Compound & Space group & Case & Method & Result \\
\hline
Ru3Ge & Fm-3m & - & LDA+SOC & D(E) averaged from about 0.2 eV below to about 0.2 eV above EF 1.648 states/eV per atom; maximum local spin moment 0.536 μB; highest atom-resolved orbital moment mL in absolute value 0.029 μB \\
orthorhombic AlBi₃Ga₃N & Pmm2, no. 25 & - & WC & D(E) averaged from about 0.2 eV below to about 0.2 eV above EF 0.458 states/eV per atom \\
InSe & I4/mmm & +1% biaxial strain in the (001) plane & PBEsol & D(E) averaged from about 0.2 eV below to about 0.2 eV above EF 0.146 states/eV per atom; strain energy per atom 1.746 meV atom⁻¹; mean biaxial stress (tension positive) 1.177 GPa \\
orthorhombic CoHfMnPt & Pmmm, no. 47 & -1% biaxial strain in the (001) plane & r2SCAN-L & D(E) averaged from about 0.2 eV below to about 0.2 eV above EF 0.471 states/eV per atom; average Fermi velocity 4.061 10⁵ m/s; electron spin polarization in an energy window around EF -75.59 %; maximum local spin moment 3.280 μB \\
hexagonal AgAl₃ & P6₃/mmc, no. 194 & - & HSE06 & D(E) averaged from about 0.2 eV below to about 0.2 eV above EF 0.389 states/eV per atom \\
rhombohedral H₆InLa & R3̄m, no. 166 & on the lattice of LaRhH6 & PBEsol & D(E) averaged from about 0.2 eV below to about 0.2 eV above EF 0.120 states/eV per atom \\
trigonal Hf₃Sn₂Ta & P3̄m1, no. 164 & on the lattice of Ti3TaSn2 & revTPSS & D(E) averaged from about 0.2 eV below to about 0.2 eV above EF 0.486 states/eV per atom \\
orthorhombic AuPd₂PtZn & Cmcm, no. 63 & - & PBEsol & D(E) averaged from about 0.2 eV below to about 0.2 eV above EF 0.654 states/eV per atom; G_VRH 55.03 GPa; modulus of elasticity (Hill average) 151.2 GPa; polycrystalline Poisson's ratio ν (Hill average) 0.373; longitudinal acoustic velocity (polycrystalline average) 4.246 km/s; isotropic aggregate VS 1.909 km/s \\
orthorhombic BaCa₂Hg₄ & Immm, no. 71 & - & AM05 & D(E) averaged from about 0.2 eV below to about 0.2 eV above EF 0.674 states/eV per atom \\
rhombohedral MoN₂Nb & R3̄m, no. 166 & at 12 GPa & LDA & D(E) averaged from about 0.2 eV below to about 0.2 eV above EF 0.645 states/eV per atom; average Fermi velocity 5.487 10⁵ m/s \\
orthorhombic Au₂BaBi₄ & Cmmm, no. 65 & - & rev-vdW-DF2 & D(E) averaged from about 0.2 eV below to about 0.2 eV above EF 0.502 states/eV per atom \\
trigonal Al₂CaMgZn₂ & P3̄m1, no. 164 & - & WC & D(E) averaged from about 0.2 eV below to about 0.2 eV above EF 0.387 states/eV per atom \\
tetragonal Ag₇Al & I4/mmm, no. 139 & - & PBEsol & D(E) averaged from about 0.2 eV below to about 0.2 eV above EF 0.277 states/eV per atom \\
tetragonal CrRh₆Y & P4/mmm, no. 123 & - & LDA & D(E) averaged from about 0.2 eV below to about 0.2 eV above EF 0.840 states/eV per atom; G_VRH 123.5 GPa; modulus of elasticity (Hill average) 316.3 GPa; C11 374.2 GPa; C12 189.5 GPa; C13 172.1 GPa \\
tetragonal Ba₂O₄Tc & I4/mmm, no. 139 & on the lattice of Sr2TcO4 & r²SCAN & D(E) averaged from about 0.2 eV below to about 0.2 eV above EF 0.319 states/eV per atom \\
trigonal IrOSr₆ & P3̄1m, no. 162 & +0.8% uniaxial strain along [0001] & LDA+SOC & D(E) averaged from about 0.2 eV below to about 0.2 eV above EF 0.660 states/eV per atom; strain energy per atom 0.467 meV atom⁻¹; stress along the uniaxial loading direction (positive for tension) 0.503 GPa \\